DFT results

With r2SCAN+rVV10 shifted to the HSE06 gap, we obtain for SnTl3K3Br8 (R-3m, No. 166) a direct optical absorption onset E_onset at 1 μm⁻¹ of 3.74 eV, a calculated E_onset − E_g of 0.07 eV, a direct optical absorption onset E_onset at 10 μm⁻¹ of 4.34 eV, an absorption coefficient at 589 nm from direct transitions of 0.00 per μm and an ideal solar cell efficiency for a 0.5 μm thick absorber with direct absorption only of 0.4 %.

Calculations on Ta3O7F (Cmmm) with r2SCAN shifted to the HSE06 gap yield a direct optical absorption onset E_onset at 1 μm⁻¹ of 4.21 eV, a calculated E_onset − E_g of 0.71 eV, a direct optical absorption onset E_onset at 10 μm⁻¹ of 4.57 eV, an absorption coefficient at 589 nm from direct transitions of 0.00 per μm and an ideal solar cell efficiency for a 0.5 μm thick absorber with direct absorption only of 0.1 %.

Calculations on TcCs2F7 (C2/c, No. 15) with r2SCAN shifted to the HSE06 gap yield a direct optical absorption onset E_onset at 1 μm⁻¹ of 6.10 eV, a calculated E_onset − E_g of 2.21 eV, a direct optical absorption onset E_onset at 10 μm⁻¹ of 6.50 eV, an absorption coefficient at 589 nm from direct transitions of 0.00 per μm and an ideal solar cell efficiency for a 0.5 μm thick absorber with direct absorption only of 0.0 %.

With r2SCAN+rVV10 shifted to the HSE06 gap, we obtain for Bi2Rb3Cl6F3 (P-3m1, No. 164) a direct optical absorption onset E_onset at 1 μm⁻¹ of 4.20 eV, a calculated E_onset − E_g of 0.05 eV, a direct optical absorption onset E_onset at 10 μm⁻¹ of 4.98 eV, an absorption coefficient at 589 nm from direct transitions of 0.00 per μm and an ideal solar cell efficiency for a 0.5 μm thick absorber with direct absorption only of 0.0 %.

Calculations on PdLiCsF6 (P312, No. 149) with r2SCAN shifted to the HSE06 gap yield a direct optical absorption onset E_onset at 1 μm⁻¹ of 4.61 eV, a calculated E_onset − E_g of 0.06 eV, a direct optical absorption onset E_onset at 10 μm⁻¹ of 4.74 eV, an absorption coefficient at 589 nm from direct transitions of 0.00 per μm and an ideal solar cell efficiency for a 0.5 μm thick absorber with direct absorption only of 0.0 %.

With r2SCAN shifted to the HSE06 gap, we obtain for Li2SnF6 (P42/mnm) a direct optical absorption onset E_onset at 1 μm⁻¹ of 8.08 eV, a calculated E_onset − E_g of 0.36 eV, a direct optical absorption onset E_onset at 10 μm⁻¹ of 8.43 eV, an absorption coefficient at 589 nm from direct transitions of 0.00 per μm and an ideal solar cell efficiency for a 0.5 μm thick absorber with direct absorption only of 0.0 %.

Calculations on LiSrUBr6 (P-31c) with r2SCAN+U shifted to the HSE06 gap yield a direct optical absorption onset E_onset at 1 μm⁻¹ of 3.25 eV, a calculated E_onset − E_g of 0.02 eV, a direct optical absorption onset E_onset at 10 μm⁻¹ of 3.57 eV, an absorption coefficient at 589 nm from direct transitions of 0.00 per μm and an ideal solar cell efficiency for a 0.5 μm thick absorber with direct absorption only of 2.4 %.

Calculations on 87R-SiC with r2SCAN shifted to the HSE06 gap yield a direct optical absorption onset E_onset at 1 μm⁻¹ of 4.63 eV, a calculated E_onset − E_g of 1.74 eV, a direct optical absorption onset E_onset at 10 μm⁻¹ of 5.42 eV, an absorption coefficient at 589 nm from direct transitions of 0.00 per μm and an ideal solar cell efficiency for a 0.5 μm thick absorber with direct absorption only of 0.0 %.

Calculations on TiF4 (P21/c) with r2SCAN+rVV10 shifted to the HSE06 gap yield a direct optical absorption onset E_onset at 1 μm⁻¹ of 6.95 eV, a calculated E_onset − E_g of 0.10 eV, a direct optical absorption onset E_onset at 10 μm⁻¹ of 7.14 eV, an absorption coefficient at 589 nm from direct transitions of 0.00 per μm and an ideal solar cell efficiency for a 0.5 μm thick absorber with direct absorption only of 0.0 %.

With r2SCAN+U shifted to the HSE06 gap, we obtain for Fe2Cs8O7 (P21/c, No. 14) a direct optical absorption onset E_onset at 1 μm⁻¹ of 3.23 eV, a calculated E_onset − E_g of 0.21 eV, a direct optical absorption onset E_onset at 10 μm⁻¹ of 4.20 eV, an absorption coefficient at 589 nm from direct transitions of 0.00 per μm and an ideal solar cell efficiency for a 0.5 μm thick absorber with direct absorption only of 2.5 %.

With r2SCAN+rVV10 shifted to the HSE06 gap, we obtain for C5H9GdN2O8 (C2221, No. 20) a direct optical absorption onset E_onset at 1 μm⁻¹ of 6.47 eV, a calculated E_onset − E_g of 0.08 eV, a direct optical absorption onset E_onset at 10 μm⁻¹ of 6.70 eV, an absorption coefficient at 589 nm from direct transitions of 0.00 per μm and an ideal solar cell efficiency for a 0.5 μm thick absorber with direct absorption only of 0.0 %.

Calculations on MnCdI4 (C2/m, No. 12) with r2SCAN+U+rVV10 shifted to the HSE06 gap yield a direct optical absorption onset E_onset at 1 μm⁻¹ of 3.51 eV, a calculated E_onset − E_g of 0.61 eV, a direct optical absorption onset E_onset at 10 μm⁻¹ of 4.12 eV, an absorption coefficient at 589 nm from direct transitions of 0.00 per μm and an ideal solar cell efficiency for a 0.5 μm thick absorber with direct absorption only of 1.4 %.

With r2SCAN shifted to the HSE06 gap, we obtain for Mg2(AsO4)F (Cc) a direct optical absorption onset E_onset at 1 μm⁻¹ of 6.26 eV, a calculated E_onset − E_g of 0.21 eV, a direct optical absorption onset E_onset at 10 μm⁻¹ of 7.14 eV, an absorption coefficient at 589 nm from direct transitions of 0.00 per μm and an ideal solar cell efficiency for a 0.5 μm thick absorber with direct absorption only of 0.0 %.

Calculations on BeBiF5 (C2/c, No. 15) with r2SCAN shifted to the HSE06 gap yield a direct optical absorption onset E_onset at 1 μm⁻¹ of 5.86 eV, a calculated E_onset − E_g of 0.09 eV, a direct optical absorption onset E_onset at 10 μm⁻¹ of 5.89 eV, an absorption coefficient at 589 nm from direct transitions of 0.00 per μm and an ideal solar cell efficiency for a 0.5 μm thick absorber with direct absorption only of 0.0 %.

With r2SCAN+rVV10 shifted to the HSE06 gap, we obtain for Mn(SCN)2·4H2O (P21/c, No. 14) a direct optical absorption onset E_onset at 1 μm⁻¹ of 5.10 eV, a calculated E_onset − E_g of 0.10 eV, a direct optical absorption onset E_onset at 10 μm⁻¹ of 6.36 eV, an absorption coefficient at 589 nm from direct transitions of 0.00 per μm and an ideal solar cell efficiency for a 0.5 μm thick absorber with direct absorption only of 0.0 %.

With r2SCAN+U+rVV10 shifted to the HSE06 gap, we obtain for TlCo2SbCl8 (C2/m) a direct optical absorption onset E_onset at 1 μm⁻¹ of 3.63 eV, a calculated E_onset − E_g of 0.02 eV, a direct optical absorption onset E_onset at 10 μm⁻¹ of 3.66 eV, an absorption coefficient at 589 nm from direct transitions of 0.00 per μm and an ideal solar cell efficiency for a 0.5 μm thick absorber with direct absorption only of 0.8 %.

Calculations on CaZnS2O8 (P-3, No. 147) with r2SCAN shifted to the HSE06 gap yield a direct optical absorption onset E_onset at 1 μm⁻¹ of 7.94 eV, a calculated E_onset − E_g of 0.67 eV, a direct optical absorption onset E_onset at 10 μm⁻¹ of 8.62 eV, an absorption coefficient at 589 nm from direct transitions of 0.00 per μm and an ideal solar cell efficiency for a 0.5 μm thick absorber with direct absorption only of 0.0 %.

Calculations on ZnBaH4 (I41/amd, No. 141) with r2SCAN shifted to the HSE06 gap yield a direct optical absorption onset E_onset at 1 μm⁻¹ of 4.00 eV, a calculated E_onset − E_g of 1.07 eV, a direct optical absorption onset E_onset at 10 μm⁻¹ of 4.40 eV, an absorption coefficient at 589 nm from direct transitions of 0.00 per μm and an ideal solar cell efficiency for a 0.5 μm thick absorber with direct absorption only of 0.3 %.

Calculations on NdS3O11H (P21/c, No. 14) with r2SCAN shifted to the HSE06 gap (remark: 4f levels left out) yield a direct optical absorption onset E_onset at 1 μm⁻¹ of 7.59 eV, a calculated E_onset − E_g of 0.11 eV, a direct optical absorption onset E_onset at 10 μm⁻¹ of 7.84 eV, an absorption coefficient at 589 nm from direct transitions of 0.00 per μm and an ideal solar cell efficiency for a 0.5 μm thick absorber with direct absorption only of 0.0 %.

Calculations on C12H16Cl2CuN4O4 (P21/c, No. 14) with r2SCAN+rVV10 shifted to the HSE06 gap yield a direct optical absorption onset E_onset at 1 μm⁻¹ of 5.39 eV, a calculated E_onset − E_g of 1.19 eV, a direct optical absorption onset E_onset at 10 μm⁻¹ of 6.01 eV, an absorption coefficient at 589 nm from direct transitions of 0.00 per μm and an ideal solar cell efficiency for a 0.5 μm thick absorber with direct absorption only of 0.0 %.

Calculations on LiNb3O8 (C2/c) with r2SCAN shifted to the HSE06 gap yield a direct optical absorption onset E_onset at 1 μm⁻¹ of 4.65 eV, a calculated E_onset − E_g of 0.28 eV, a direct optical absorption onset E_onset at 10 μm⁻¹ of 4.84 eV, an absorption coefficient at 589 nm from direct transitions of 0.00 per μm and an ideal solar cell efficiency for a 0.5 μm thick absorber with direct absorption only of 0.0 %.

Calculations on PbRbBr2Cl (I4/mcm, No. 140) with r2SCAN+rVV10 shifted to the HSE06 gap yield a direct optical absorption onset E_onset at 1 μm⁻¹ of 2.91 eV, a calculated E_onset − E_g of 0.09 eV, a direct optical absorption onset E_onset at 10 μm⁻¹ of 3.55 eV, an absorption coefficient at 589 nm from direct transitions of 0.00 per μm and an ideal solar cell efficiency for a 0.5 μm thick absorber with direct absorption only of 5.7 %.

With r2SCAN+U shifted to the HSE06 gap, we obtain for UCr2O6 (P-31m, No. 162) a direct optical absorption onset E_onset at 1 μm⁻¹ of 2.87 eV, a calculated E_onset − E_g of 0.05 eV, a direct optical absorption onset E_onset at 10 μm⁻¹ of 3.34 eV, an absorption coefficient at 589 nm from direct transitions of 0.00 per μm and an ideal solar cell efficiency for a 0.5 μm thick absorber with direct absorption only of 5.8 %.

With r2SCAN shifted to the HSE06 gap, we obtain for Y6O5F8 (P1, No. 1) a direct optical absorption onset E_onset at 1 μm⁻¹ of 7.20 eV, a calculated E_onset − E_g of 0.65 eV, a direct optical absorption onset E_onset at 10 μm⁻¹ of 7.53 eV, an absorption coefficient at 589 nm from direct transitions of 0.00 per μm and an ideal solar cell efficiency for a 0.5 μm thick absorber with direct absorption only of 0.0 %.

Calculations on ordered K0.2Na0.8I (Immm, No. 71) with r2SCAN shifted to the HSE06 gap+SOC yield a direct optical absorption onset E_onset at 1 μm⁻¹ of 4.42 eV, a calculated E_onset − E_g of 0.04 eV, a direct optical absorption onset E_onset at 10 μm⁻¹ of 5.63 eV, an absorption coefficient at 589 nm from direct transitions of 0.00 per μm and an ideal solar cell efficiency for a 0.5 μm thick absorber with direct absorption only of 0.0 %.

Calculations on LiK2GeCl5 (Cmc21, No. 36) with r2SCAN+rVV10 shifted to the HSE06 gap yield a direct optical absorption onset E_onset at 1 μm⁻¹ of 4.08 eV, a calculated E_onset − E_g of 0.22 eV, a direct optical absorption onset E_onset at 10 μm⁻¹ of 4.14 eV, an absorption coefficient at 589 nm from direct transitions of 0.00 per μm and an ideal solar cell efficiency for a 0.5 μm thick absorber with direct absorption only of 0.0 %.

Calculations on GdI3O9 (P21/c, No. 14) with r2SCAN shifted to the HSE06 gap yield a direct optical absorption onset E_onset at 1 μm⁻¹ of 5.06 eV, a calculated E_onset − E_g of 0.07 eV, a direct optical absorption onset E_onset at 10 μm⁻¹ of 5.21 eV, an absorption coefficient at 589 nm from direct transitions of 0.00 per μm and an ideal solar cell efficiency for a 0.5 μm thick absorber with direct absorption only of 0.0 %.

Calculations on C10H8O4N6 (P-1, No. 2) with r2SCAN+rVV10 shifted to the HSE06 gap yield a direct optical absorption onset E_onset at 1 μm⁻¹ of 3.71 eV, a calculated E_onset − E_g of 0.00 eV, a direct optical absorption onset E_onset at 10 μm⁻¹ of 3.75 eV, an absorption coefficient at 589 nm from direct transitions of 0.00 per μm and an ideal solar cell efficiency for a 0.5 μm thick absorber with direct absorption only of 0.5 %.

With r2SCAN shifted to the HSE06 gap, we obtain for V4Zn4Cs2O15 (C2/c, No. 15) a direct optical absorption onset E_onset at 1 μm⁻¹ of 4.91 eV, a calculated E_onset − E_g of 0.01 eV, a direct optical absorption onset E_onset at 10 μm⁻¹ of 5.13 eV, an absorption coefficient at 589 nm from direct transitions of 0.00 per μm and an ideal solar cell efficiency for a 0.5 μm thick absorber with direct absorption only of 0.0 %.

With r2SCAN+U shifted to the HSE06 gap, we obtain for K3MnO4 (I-42m) a direct optical absorption onset E_onset at 1 μm⁻¹ of 3.91 eV, a calculated E_onset − E_g of 0.11 eV, a direct optical absorption onset E_onset at 10 μm⁻¹ of 3.94 eV, an absorption coefficient at 589 nm from direct transitions of 0.00 per μm and an ideal solar cell efficiency for a 0.5 μm thick absorber with direct absorption only of 0.1 %.

Calculations on NaLi2FeCO7P (P21, No. 4) with r2SCAN+U shifted to the HSE06 gap yield a direct optical absorption onset E_onset at 1 μm⁻¹ of 5.80 eV, a calculated E_onset − E_g of 1.58 eV, a direct optical absorption onset E_onset at 10 μm⁻¹ of 6.85 eV, an absorption coefficient at 589 nm from direct transitions of 0.00 per μm and an ideal solar cell efficiency for a 0.5 μm thick absorber with direct absorption only of 0.0 %.

With r2SCAN shifted to the HSE06 gap+SOC, we obtain for RbPbPS4 (P212121) a direct optical absorption onset E_onset at 1 μm⁻¹ of 3.02 eV, a calculated E_onset − E_g of 0.13 eV, a direct optical absorption onset E_onset at 10 μm⁻¹ of 3.37 eV, an absorption coefficient at 589 nm from direct transitions of 0.00 per μm and an ideal solar cell efficiency for a 0.5 μm thick absorber with direct absorption only of 3.9 %.